Computed values

Compound & System & Method & CBM effective mass [m_0] \\
\hline
cubic perovskite TaRbO$_3$ & on the lattice of KTaO3 & vdW-DF3-opt1 & 0.39 \\